AlGaIn3Sb5 (P1), ordered P1 structure with 47% unlike-atom pairs
functional: HSE06
remark: doubtful: it includes the strain energy of another functional's geometry
relative energy vs. the Cm ordering with 37% heteroatomic pairs: -2.254 meV atom⁻¹